* quartz (silicon dioxide) (space group No. 154), B-for-Si substitution next to an interstitial H atom, charge +1, spin 1/2, about C1 symmetry, nucleus: H with 1 O at 0.98 Å, part of the defect, 2.92 Å from the atom with the most spin: HSE (remark: HSE06, which gave the structure, may spread the hole too far) isotropic ¹H HFCC a$_{iso}$ 0.09 MHz, ¹H anisotropic hyperfine constant b (A∥ = a + 2b) 2.46 MHz, net spin within the atom's Voronoi cell -0.001 electrons
* native copper oxide modeled as Cu$_2$O(100) with 5.6 bridging OH nm⁻², reaction Hf(NEtMe)4 → Hf(NEtMe)3* + NEtMe* (with further changes of bonds; Hf(NEtMe)4 = tetrakis(ethylmethylamido)hafnium), 1.43 nm² cell, gas at 10 Pa: transition-state theory on optB88-vdW//r2SCAN+rVV10 (remark: r2SCAN+rVV10 missed its lab check on sticking probabilities; a higher saddle may lie on the way; an unconfirmed saddle; from a constrained structure, not a true saddle; other bonds change too; the product can fall back, so it assumes a further step that takes 1 s; with estimated vibrations) log10 of the site-normalised net rate (s⁻¹) at 150 °C, parallel reactions not considered 4.1, log10 of the site-normalised net rate (s⁻¹) at 250 °C, parallel reactions not considered 3.4, log10 of the site-normalised net rate (s⁻¹) at 350 °C, parallel reactions not considered 1.6, log10 of the site-normalised net rate (s⁻¹) at 450 °C, parallel reactions not considered -1.0
* nitrided SiO2 on the polar faces of 4H-SiC, O atom (bonded to 3 Si at 1.82 to 1.86 Å; 4.2 Å from the defect's centre; 1.0 Å into the amorphous SiO2 from the interface at the Si face (0001) of 4H-SiC) at an O vacancy (charge +2; 3.0 Å into the amorphous SiO2 from the interface at the Si face (0001) of 4H-SiC) in a stack: HSE06 ΔSCF (remark: atoms' shifts narrowly missed their lab check; one small model of the interface; not converged with the cell's size) O 1s core-level shift (CLS) referenced to the same atom in the defect-free cell 2.67 eV
* gas-phase reaction MoF3(OH)2 → MoF3(OH) + OH: a collision-limit estimate on PBE0-D3(BJ) (remark: not checked against measurements) log10 k$_∞$ (s⁻¹), upper bound, 200 °C -17.5, log10 k$_∞$ (s⁻¹), upper bound, 300 °C -11.2, log10 k$_∞$ (s⁻¹), upper bound, 400 °C -6.8
* the gas-phase dissociative electron attachment e⁻ + SiF3(OMe) → SiF2(OMe)⁻ + F: r2SCAN-D4//ωB97X-D3(BJ) (remark: not checked against measurements) reaction threshold energy from thermochemistry at 0 K 5.05 eV
* gas-phase reaction Al(CH3CH(CH3)O)(N(CH3)2)2 → AlH(CH3CH(CH3)O)(N(CH3)2) + CH3NCH2: transition-state theory on CCSD(T)//PBE0-D3(BJ) with Lindemann falloff (remark: the same calculation in ωB97M-V missed its lab check on main-group rates) log10 of the rate constant in s⁻¹ at 300 °C in 100 Pa of N$_2$ -3.3
* SiO2 on Si(001) (model 4), Si dangling bond (backed by three Si, a centre of the Pb family) near the interface, 1.3 Å into the Si from interface 1, total charge 0, reaction: Si• + H2 → Si-H + H: HISS + transition-state theory with a kT/h prefactor (remark: one path at one site in one model; the released atom ends up bonded, not free; the same calculation in HSE06 missed its lab check) log10(k$_{forward}$ [s⁻¹]), ZPE included, at 125 °C 4.9, log10(k$_{forward}$ [s⁻¹]), ZPE included, at 400 °C 8.4, log10 of the ZPE-corrected reverse rate constant in s⁻¹ at 125 °C 7.8, log10 of the ZPE-corrected reverse rate constant in s⁻¹ at 400 °C 10.1
* wurtzite gallium(III) nitride (space group No. 186), Tc-for-Ga substitution, net spin 2 μB at charge +2 and 1 μB at charge +1: HSE06 + one-dimensional multiphonon theory (remark: from an extrapolated curve; other routes probably dominate; depends on where the coupling is taken; such values missed their lab check badly, and real capture can be far faster) σ$_n$ (direct multiphonon, 300 K, q = +2) 1.5e-19 cm², σ$_n$ (direct multiphonon, 150 K, q = +2) 7.6e-20 cm², σ$_n$ (direct multiphonon, 450 K, q = +2) 5.3e-19 cm², direct multiphonon electron capture coefficient at 300 K for the defect in charge state +2 4e-12 cm³/s, E$_σ$ for electron capture near 300 K, initial charge state q = +2 0.06 eV